| Formula | Space group | Method | Remark | Result |
|---|---|---|---|---|
| monoclinic S3Se5Sn2W2 | Pm, monoclinic | r²SCAN+rVV10 | - | density of electronic states g(E) within roughly 0.4 eV on either side of the Fermi level 0.349 states/eV per atom |
| alpha-alane (aluminum hydride) | - | PBE | without LO-TO splitting | highest Γ-point phonon frequency 1983 cm^-1 |